DFT results

aluminum nitride [P63mc, no. 186], primary Al recoil, B4 (wurtzite) structure, knock-on atom with 4 bonds to N, 192-atom box at 0 K, impulse about 3° from directly away from one first neighbour and 67° from directly towards a first neighbour, at 72° to the c axis, Al atom at forward distance 4.2 Å and lateral offset 1.3 Å, one simulation with 29.7 eV initial kinetic energy | PBEsol on r2SCAN geometries (remark: not checked against measurements) | stored energy of the relaxed damage: 11.05 eV
SiGe [F-43m, no. 216], primary Ge recoil, PKA coordinated by 4 Si, 144-atom supercell, 0 K, recoil direction [0.32 -0.48 1], 26° from the direction to a bonded neighbor, impact parameter 1.1 Å with the Si atom 2.2 Å ahead, single trajectory, PKA energy 17.2 eV | HSE06 on r2SCAN geometries (remark: not checked against measurements) | stored energy of the relaxed damage: 7.22 eV